DFT results

| Formula | System | Functional | Remark | Result |
|---|---|---|---|---|
| non-crystalline InGaZnO4 | Zn atom (bonded to 5 O; 3.87 Å from the defect) at an O vacancy (charge 0; the missing O was bonded to 2 In, 1 Ga and 1 Zn; nearest metals In at 2.0 Å, In at 2.1 Å, Ga at 2.4 Å, Zn at 2.4 Å and In at 3.2 Å) | r²SCAN | such values missed their lab check; a learned potential made the glass | quadrupole coupling C_Q of ⁶⁷Zn -9.2 MHz; field-gradient asymmetry η 0.75 |
| a-In-Zn-O (cation ratio In:Zn = 1:3) | Zn atom (bonded to 4 O at 1.94 to 2.03 Å) (the higher in coupling of 2 such), defect-free, melt-quenched sample 1 | LAK on r2SCAN geometries | such values missed their lab check; a learned potential made the glass | quadrupole coupling C_Q of ⁶⁷Zn 20.6 MHz |
| a-In-Zn-O (cation ratio In:Zn = 1:1) | Zn atom (neighbours O at 1.90, 1.95 and 2.00 Å; H at 1.69 Å; nearest metal In at 3.06 Å; 1.69 Å from the defect) at interstitial H (charge -1; as H on metal; nearest metals Zn at 1.7 Å, In at 1.8 Å, Zn at 2.5 Å, In at 2.8 Å and Zn at 3.3 Å) | LAK on r2SCAN geometries | such values missed their lab check; a learned potential made the glass; usually not the lowest form at this charge | quadrupole coupling C_Q of ⁶⁷Zn -17.6 MHz; field-gradient asymmetry η 0.84 |
| a-InGaZnO (In:Ga:Zn = 1:3:2) | Zn atom (bonded to 3 O; to 4 O without the defect; 2.70 Å from the defect) at an O vacancy (charge +2; the missing O was bonded to 2 Ga and 1 Zn; nearest metals Ga at 2.3 Å, Zn at 2.7 Å, Ga at 3.2 Å, Ga at 3.4 Å and Zn at 3.5 Å) | r²SCAN | such values missed their lab check; a learned potential made the glass | quadrupole coupling C_Q of ⁶⁷Zn 52.5 MHz; field-gradient asymmetry η 0.14 |
| a-InGaZnO (In:Ga:Zn = 1:1:4) | Zn atom (bonded to 4 O; to 5 O without the defect; 2.39 Å from the defect) at an O vacancy (charge +2; the missing O was bonded to 1 Ga and 3 Zn; nearest metals Zn at 2.2 Å, Zn at 2.4 Å, Ga at 2.4 Å, Zn at 2.6 Å and Ga at 3.1 Å) | r²SCAN | such values missed their lab check; a learned potential made the glass | quadrupole coupling C_Q of ⁶⁷Zn 34.2 MHz; field-gradient asymmetry η 0.73 |
| a-InGaZnO (In:Ga:Zn = 2:1:1) | Zn atom (bonded to 4 O; 2.73 Å from the defect) at interstitial H (charge -1; as a hydroxyl; nearest metals Ga at 2.4 Å, Zn at 2.5 Å, In at 2.6 Å, Zn at 2.7 Å and Ga at 3.1 Å) | r²SCAN | such values missed their lab check; a learned potential made the glass; metals trap two of the electrons, and in HSE06 such forms are almost never as stable as charge +1; includes a lasting rearrangement of the glass | quadrupole coupling C_Q of ⁶⁷Zn -11.4 MHz; field-gradient asymmetry η 0.82 |
| a-InGaZnO (In:Ga:Zn = 1:1:2) | Zn atom (bonded to 4 O at 1.92 to 2.01 Å), defect-free, melt-quenched sample 5 | LAK on r2SCAN geometries | such values missed their lab check; a learned potential made the glass | quadrupole coupling C_Q of ⁶⁷Zn 21.4 MHz |
| amorphous In-Ga-Zn oxide (In:Ga:Zn = 1:2:1) | Zn atom (bonded to 3 O and 1 H; to 4 O without the defect; 1.71 Å from the defect) at an O vacancy holding one H (charge -1; as H on metal; the missing O was bonded to 1 Ga and 3 Zn; nearest metals Zn at 1.7 Å, Zn at 1.8 Å, Zn at 2.3 Å, Ga at 2.8 Å and In at 3.5 Å) | HSE06 on r2SCAN geometries | such values missed their lab check; a learned potential made the glass; metals trap two of the electrons, and in HSE06 such forms are almost never as stable as charge +1 | quadrupole coupling C_Q of ⁶⁷Zn 22.1 MHz |
| a-InGaZnO (In:Ga:Zn = 2:3:1) | Zn atom (bonded to 4 O; 2.14 Å from the defect) at an O vacancy (charge 0; the missing O was bonded to 2 In, 1 Ga and 1 Zn; nearest metals Ga at 1.6 Å, In at 1.7 Å, Zn at 2.1 Å, In at 2.5 Å and In at 3.5 Å) | LAK on r2SCAN geometries | such values missed their lab check; a learned potential made the glass | quadrupole coupling C_Q of ⁶⁷Zn 32.4 MHz |
| amorphous In-Ga-Zn oxide (In:Ga:Zn = 2:1:3) | Zn atom (bonded to 5 O; to 4 O without the defect; 3.00 Å from the defect) at interstitial H (charge -1; as a hydroxyl; nearest metals Zn at 2.3 Å, Zn at 2.4 Å, Zn at 2.5 Å, In at 2.5 Å and Zn at 2.7 Å) | HSE06 on r2SCAN geometries | such values missed their lab check; a learned potential made the glass; it may ionize in a larger cell; metals trap two of the electrons, and in HSE06 such forms are almost never as stable as charge +1; includes a lasting rearrangement of the glass; the sign means little, as η is near 1 | quadrupole coupling C_Q of ⁶⁷Zn 14.4 MHz |
| a-InGaZnO (In:Ga:Zn = 3:2:1) | Zn atom (bonded to 5 O; to 4 O without the defect; 3.99 Å from the defect) at an O vacancy holding one H (charge -1; as H on metal; the missing O was bonded to 2 In, 1 Ga and 1 Zn; nearest metals Ga at 2.1 Å, In at 2.1 Å, Zn at 2.4 Å, In at 2.5 Å and In at 3.6 Å) | LAK on r2SCAN geometries | such values missed their lab check; a learned potential made the glass; metals trap two of the electrons, and in HSE06 such forms are almost never as stable as charge +1; includes a lasting rearrangement of the glass | quadrupole coupling C_Q of ⁶⁷Zn -32.9 MHz |
| a-InGaZnO (In:Ga:Zn = 2:1:2) | Zn atom (bonded to 4 O at 1.94 to 2.04 Å), defect-free, melt-quenched sample 4 | HSE06 on r2SCAN geometries | such values missed their lab check; a learned potential made the glass | quadrupole coupling C_Q of ⁶⁷Zn -17.4 MHz |